First-principles data

Formula & Symmetry & Case & Functional & Wavenumber of the lowest-lying optical phonon at the Brillouin zone centre (negative if imaginary) [1/cm] \\
\hline
HfZr & P$\bar{6}$m2 & (0001) biaxial strain, ε = +2% & DFT (LDA) & 77.84 \\
SnSi$_9$ & Cm & - & PET-OMat-S (machine-learned potential) & 77.79 \\
t-tellurium & - & - & PET-MAD-S 1.6+D3(BJ) (machine-learned potential) & 85.29 \\
Ge$_3$Si & P6$_3$mc & +1.5% shear, axes [0001] and [1$\bar{1}$00] & Tersoff (force field) & 73.49 \\
Co$_3$Pt$_2$Ni$_3$ & Pm & - & EAM (force field) & 66.60 \\
Ta$_2$Nb$_2$CrN$_5$ & C2/m & - & SevenNet-l3i5 (machine-learned potential) & 35.93 \\
InGaSe$_2$ & - & freestanding sheet, in-plane strain: +0.75%, biaxial & MACE-MPA-0 (machine-learned potential) & 48.92 \\
cubic aluminum nitride & F$\bar{4}$3m & (111) biaxial strain, ε = +2% & DFT-PBEsol & 613.6 \\